Simulation summary

r2SCAN, of the electrons alone gives Be<sub>3</sub>K<sub>2</sub>SiAs<sub>4</sub> in C222 a RI of 2.649 and a n<sub>max</sub> − n<sub>min</sub> of 0.556.
r2SCAN meta-GGA gives spinel-type Al<sub>2</sub>HgSe<sub>4</sub> an ε<sub>∞</sub> (r2SCAN) of 8.62.
GGA-PBEsol predicts that BaSi5 in P6/mmm has a mean atomic volume of 19.0 Å³ per atom.
GGA-PBE predicts that RuZr<sub>3</sub> in P4/mmm has a smallest principal value of the plasma frequency tensor of 3.86 eV, a max. eigenvalue of the ω<sub>p</sub> tensor of 5.07 eV, an rms Fermi velocity of 4.30 10⁵ m/s, an electron mean free path–resistivity product λρ_0 of 10.1 10⁻¹⁶ Ω m², a ρ<sub>0λ</sub> along the optimal transport axis of 8.7 10⁻¹⁶ Ω m² and a resistivity–mean free path product along the least favorable axis of 14.9 10⁻¹⁶ Ω m².
r2SCAN meta-GGA gives Na2LiAlH6 in Fm-3m a formation enthalpy of -0.30 eV per atom.
r2SCAN meta-GGA gives In<sub>2</sub>O<sub>5</sub>C in Cm a net magnetic moment μ of 0.00 μ_B/atom.
r2SCAN+D4 predicts that BiLaOSe<sub>2</sub> in P4/nmm has a formation enthalpy of -1.94 eV per atom.
r2SCAN+D4 gives CuNbBr3Cl3 in R3 a formation enthalpy of -1.08 eV per atom.
r2SCAN+rVV10 predicts that SnZrO<sub>4</sub> in Pmn2<sub>1</sub> has a m*<sub>DOS</sub>,e of 0.43 m_0, an effective electron mass m<sub>n</sub>* in the direction of lowest mass of 0.37 m_0, an effective electron mass m<sub>n</sub>* in the direction of largest mass of 0.56 m_0, a CB to CB+1 separation ΔE at the CBM k-point of 1.27 eV, a hole density-of-states effective mass of 1.74 m_0 and a lowest hole effective mass in any crystal direction of 1.66 m_0.
HSE06 hybrid DFT gives Sn<sub>4</sub>Ga<sub>2</sub>Sr in Cm a mean atomic volume of 29.8 Å³ per atom.
r2SCAN meta-GGA gives NaNdTi2O6 in Pmc21 a static dielectric constant of 75.2. Experimentally, Nd0.5Na0.5TiO3 (alloy, Pnma) has a static permittivity of 98 (ceramic, microwave frequency).
GGA-PBEsol gives SrLi<sub>3</sub>GeN<sub>2</sub> in P2<sub>1</sub>/m a formation enthalpy of -0.55 eV per atom.
r2SCAN meta-GGA gives Nb<sub>2</sub>SrBaO<sub>6</sub> in P4/mmm an energy relative to the most stable decomposition products of 2 meV/atom.
r2SCAN+rVV10 gives AlCa<sub>2</sub>SiI in R3m a localised surface plasmon Q factor (−ε<sub>1</sub>/ε<sub>2</sub>) for 633 nm light of 0.00 and a reflectance (633 nm) of 30 %.
r2SCAN+rVV10 gives NaNbS3 in Pna21 a heavier-carrier mean m* of 1.03 m_0.
HSE06 hybrid DFT gives PtBaSe<sub>6</sub> in R-3 a calculated energy gap of 1.40 eV.